{"compound": "Ti₂CN", "space_group": "No. 123", "system": "4 GPa", "method": "LAK", "mean atomic volume [A^3/atom]": 9.9}
{"compound": "ZrHf₂Si₂N₅", "space_group": "No. 139", "method": "PET-OMat-S (machine-learned potential)", "mean atomic volume [A^3/atom]": 10.9}